DFT (r2SCAN) predicts that AlPt$_8$Zn$_2$ in C2/m has a minimum Pt–Zn interatomic distance of 2.63 Å and a minimum Pt–Al interatomic distance of 2.64 Å.
r2SCAN+rVV10 predicts that C$_{19}$H$_{16}$BrP in P2$_1$ has a formation energy relative to the convex hull of 184 meV atom⁻¹, a cohesive energy E$_c$ of 5.10 eV/atom and a ρ$_{calc}$ of 1.61 g/cc.